Computed values

According to DFT (r2SCAN), an O atom (bonded to 3 In and 1 Ga at 1.85 to 2.42 Å) in amorphous In-Ga oxide (In:Ga = 1:1) (defect-free, quenched sample 3) (remark: such values missed their lab check; a learned potential made the glass) has an electric quadrupole coupling constant C_Q of the O-17 nucleus of 2.88 MHz and a η_Q of 0.64.
According to DFT (r2SCAN), an O atom (bonded to 2 In, 1 Ga and 1 Zn; 3.55 Å from the defect) at an O vacancy holding one H (charge +1; as H on metal; the missing O was bonded to 1 In and 3 Ga; nearest metals Ga at 2.0 Å, Ga at 2.3 Å, Ga at 2.4 Å, In at 2.5 Å and Ga at 3.7 Å) in a-InGaZnO₄ (remark: such values missed their lab check; a learned potential made the glass) has an electric quadrupole coupling constant C_Q of the O-17 nucleus of -3.01 MHz and a η_Q of 0.44.
At the HSE06 on r2SCAN geometries level, an O atom (bonded to 2 Ga and 2 Zn; 3.80 Å from the defect) at an O vacancy holding one H (charge -1; as H on metal; the missing O was bonded to 1 Ga and 2 Zn; nearest metals Zn at 2.0 Å, Zn at 2.0 Å, Ga at 2.1 Å, In at 2.6 Å and Ga at 3.3 Å) in In-Ga-Zn oxide (amorphous, 5:1:3 metal atomic ratio) (remark: such values missed their lab check; a learned potential made the glass; metals trap two of the electrons, and in HSE06 such forms are almost never as stable as charge +1) shows an electric quadrupole coupling constant C_Q of the O-17 nucleus of 3.40 MHz.
At the r2SCAN with semicore states level, an O atom (bonded to 2 In and 2 Ga at 1.86 to 2.31 Å) in In-Ga-Zn oxide (amorphous, 3:1:1 metal atomic ratio) (defect-free, quenched sample 4) (remark: such values missed their lab check; a learned potential made the glass) shows an electric quadrupole coupling constant C_Q of the O-17 nucleus of -2.42 MHz.
At the DFT (r2SCAN) level, an O atom (bonded to 1 Ga and 3 Zn at 1.81 to 2.07 Å) in In-Ga-Zn oxide (amorphous, 2:1:2 metal atomic ratio) (defect-free, quenched sample 1) (remark: such values missed their lab check; a learned potential made the glass) shows an electric quadrupole coupling constant C_Q of the O-17 nucleus of 2.64 MHz and a η_Q of 0.83.
According to LAK on r2SCAN geometries, an O atom (bonded to 3 Ga; 3.43 Å from the defect) at interstitial H (charge +1; as a hydroxyl; nearest metals Ga at 2.4 Å, Ga at 2.5 Å, Ga at 3.0 Å, Ga at 3.3 Å and Ga at 3.4 Å) in a-Ga₂O₃ (remark: such values missed their lab check; a learned potential made the glass) has an electric quadrupole coupling constant C_Q of the O-17 nucleus of 5.78 MHz.
According to HSE06 on r2SCAN geometries, an O atom (bonded to 2 In and 2 Zn; 3.15 Å from the defect) at interstitial H (charge -1; as a hydroxyl; nearest metals Zn at 2.1 Å, In at 2.4 Å, Zn at 2.5 Å, Zn at 2.6 Å and Zn at 2.9 Å) in In-Ga-Zn oxide (amorphous, 5:1:6 metal atomic ratio) (remark: such values missed their lab check; a learned potential made the glass; the structure isn't a minimum in HSE06; it may ionize in a larger cell; metals trap two of the electrons, and in HSE06 such forms are almost never as stable as charge +1; includes a lasting rearrangement of the glass) has an electric quadrupole coupling constant C_Q of the O-17 nucleus of -2.63 MHz.
At the HSE06 on r2SCAN geometries level, an O atom (bonded to 3 Ga at 1.86 to 1.90 Å) (the highest in coupling of 3 such) in amorphous Ga-Zn oxide (Ga:Zn = 5:1) (defect-free, quenched sample 2) (remark: such values missed their lab check; a learned potential made the glass) shows an electric quadrupole coupling constant C_Q of the O-17 nucleus of 5.71 MHz.
At the DFT (r2SCAN) level, an O atom (bonded to 1 In, 1 Ga and 2 Zn; 3.64 Å from the defect) at interstitial H (charge -1; as H on metal; nearest metals Zn at 1.6 Å, Ga at 1.8 Å, Zn at 2.8 Å, Zn at 2.9 Å and Ga at 2.9 Å) in In-Ga-Zn oxide (amorphous, 1:3:2 metal atomic ratio) (remark: such values missed their lab check; a learned potential made the glass; usually not the lowest form at this charge) shows an electric quadrupole coupling constant C_Q of the O-17 nucleus of -3.89 MHz and a η_Q of 0.89.
At the DFT (r2SCAN) level, an O atom (bonded to 1 Ga and 2 Zn; to 1 Ga and 3 Zn without the defect; 3.82 Å from the defect) at interstitial H (charge +1; as a hydroxyl; nearest metals Zn at 2.4 Å, Ga at 2.5 Å, In at 2.6 Å, In at 2.7 Å and In at 2.7 Å) in In-Ga-Zn oxide (amorphous, 2:1:1 metal atomic ratio) (remark: such values missed their lab check; a learned potential made the glass) shows an electric quadrupole coupling constant C_Q of the O-17 nucleus of 3.81 MHz and a η_Q of 0.23.